Q: What does PBEsol give for Al1 In1 O6 Sc2 (space group R3) (R3 order with 100% unlike pairs) (remark: doubtful: it includes the strain energy of another functional's geometry)?
A: The energy relative to the R3 ordering with 46% unlike pairs is 13.50 meV/atom.

Q: What does HSE06 give for Bi1 Li2 Nb1 O6 (space group R3) (R3 order with 23% unlike pairs) (remark: doubtful: it includes the strain energy of another functional's geometry)?
A: The energy relative to the R3 ordering with 46% unlike pairs is 96.95 meV/atom.

Q: What does PBE+D3 give for LuGa2AlO6 (space group R3) (R3 order with 23% unlike pairs) (remark: doubtful: it includes the strain energy of another functional's geometry)?
A: The energy relative to the R3 ordering with 46% unlike pairs is -1.889 meV/atom.

Q: What does SevenNet-0 (machine-learned potential) give for Li2NbSbO6 (space group R3) (R3 order with 54% unlike pairs)?
A: The energy relative to the R3 ordering with 46% unlike pairs is 16.61 meV/atom.